Calculated properties

Calculations on HgSn4S8 in R-3m with r2SCAN+rVV10 yield a net magnetic moment of 0.00 μB per atom.
Calculations on a Sn dopant on a Te site (Sn(Te)) in V2Te2O9 in Fdd2 with the study of a defect (r2SCAN, against HSE06's band edges) yield a defect's formation energy in mid-gap, under the growth that favours it of 2.25 eV.